Computed values

Compound  Space group  Functional  Remark  Mean electron effective mass [m_e]
SnGeTeS3  P1  r2SCAN meta-GGA  doubtful  0.72